Calculated properties

DFT (LDA) run on MnFe2Si (Fm-3m), +3.6% shear strain between [110] and [001] finished: electronic density of states near the Fermi level (within about 0.2 eV) = 0.984 states/eV per atom, mean Fermi velocity ⟨v_F⟩ = 1.363 10⁵ m/s, spin polarization near the Fermi level = 97.66 %, maximum atom-resolved spin moment = 2.771 μ_B
r2SCAN+SOC run on LuNaK2F6 (I4/m) finished: V/N = 16 Å³ per atom
DFT (LDA) run on In2Se (P-3m1), (11-20) biaxial strain, ε = -1.5% (remark: without LO-TO splitting) finished: maximum zone-center phonon frequency (no LO-TO splitting) = 141 cm^-1
MS-B86bl run on Al2Y6C (Fm-3m) finished: E_f = -0.4 eV/atom
DFT-r2SCAN run on Cd2GeSiN4 (I-4) finished: low-frequency dielectric constant = 11
GW (G₀W₀@HSE06) run on AuScGe (F-43m), +1.6% strain applied along the [111] axis finished: calculated energy band gap = 0.4 eV
DFT-r2SCAN run on NbRbSe3 (Cmc21) (remark: without LO-TO splitting) finished: maximum zone-center phonon frequency (no LO-TO splitting) = 324 cm^-1
DFT-HSE06 run on HgLiAgSiTe4 (I-4) finished: E_f = -0.4 eV/atom
DFT-HSE06 run on ScSe (P63/mmc) finished: electronic density of states near the Fermi level (within about 0.2 eV) = 0.332 states/eV per atom
PET-OMAD-S (machine-learned potential) run on CdAlBiSe (R3m) finished: V/N = 30 Å³ per atom
PET-OMat-S+D3(BJ) (machine-learned potential) run on Sn2ZrS4Se2 (P3m1), under an applied pressure of 3 GPa finished: V/N = 22 Å³ per atom
DFT-HSE06 run on Cd2OTe (I-42d) finished: wavenumber of the lowest-lying optical phonon at the Brillouin zone centre (negative if imaginary) = 44.97 cm^-1
MS0 run on PtTiS3Se (P3m1) (remark: doubtful: it includes the strain energy of another functional's geometry) finished: E_f = -0.9 eV/atom
r2SCAN+D3(BJ) run on rhombohedral Bi2Te3 (R-3m), -1.2% uniaxial strain along [1-100] finished: unit-cell parameter a = 4.357 Å, c lattice constant = 31.53 Å, density = 7.637 g/cm³, mean nearest-neighbour distance = 3.089 Å, min. Bi–1NN distance = 3.050 Å, longest Bi bond length in the first coordination shell = 3.252 Å [experiment: unstrained Bi2Te3 (tellurobismuthite, R-3m): density = 7.642 g/cm³; unstrained Bi2Te3 (tetradymite, R-3m): a = 4.383, c = 30.487 Å (298 K)]
DFT-HSE06 run on TaHfCSb (P63mc) finished: wavenumber of the lowest-lying optical phonon at the Brillouin zone centre (negative if imaginary) = 68.51 cm^-1
WC run on Ni2TaSi2 (I4/mmm) (remark: doubtful: it includes the strain energy of another functional's geometry) finished: E_f = -0.5 eV/atom